Crystal, Space group, Functional, Atomic volume [A^3/atom]
Ba4AsSe2Br, P2/m, PET-MAD-S 1.6+D3(BJ) (machine-learned potential), 36.6